First-principles data

harmonic transition-state theory on RPBE//rev-vdW-DF2 predicts that the reaction MoHCp(CO)3* → MoH(cyclo[CCHCHCHCH])(CO)3* + H* on Mo(110) precovered with 11.4 O per nm² (1.75 nm² cell) (remark: the layer has a lower arrangement that the search missed; the barrier may be far too high, as the path may not begin at the reactant's lowest pose; may be too fast, as any rise to the separated fragments isn't counted) has a log10(reaction probability per collision from the gas) at 300 °C, site blocking by the layer ignored of -25.2. harmonic transition-state theory on RPBE//rev-vdW-DF2 predicts that the reaction HCOOH* → HCO* + OH* on Ru(0001) precovered with 1.3 cod per nm² (1.59 nm² cell, cod: 1,5-cyclooctadiene) (remark: any barrier to entering the layer is left out) has a log10(reaction probability per collision from the gas) at 300 °C, site blocking by the layer ignored of -8.4.